Ag3SCl (space group R3, no. 146) by vdW-DF-cx => computed bandgap 0.81 eV
Re2Mn4O9 (space group P-3c1, no. 165) by PBE+U => maximum site-projected spin moment 4.560 μB
Ta4Ag (space group I4/mmm) by EAM (force field) => bulk elastic modulus 176 GPa
B2Te5 (space group I4/m, no. 87) by PBEsol (remark: doubtful) => average high-frequency dielectric constant 18.07, zero-frequency electronic refractive index (directional average) 4.250
AgPbAs (space group P42/mmc, no. 131), at 3 GPa by AM05 (remark: doubtful) => density of electronic states g(E) within roughly 0.2 eV on either side of the Fermi level 0.267 states/eV per atom
SrFeCO2 (space group P4/mmm, no. 123), -0.75% strain applied along the [001] axis by CHGNet 0.3.0 (machine-learned potential) => atomic volume 12.0 Å3/atom
In5Ga3Se5S3 (space group Pm), +3% biaxial strain in the (001) plane by PBE+D3 => elastic strain energy 11.90 meV/atom, avg. in-plane stress (+ = tension) 2.143 GPa
Mo3Ru3P2 (space group Pm, no. 6) by LDA => density of electronic states g(E) within roughly 0.2 eV on either side of the Fermi level 0.763 states/eV per atom